* LiCoPO4 in Pnma: r2SCANh density 3.81 g/cm^3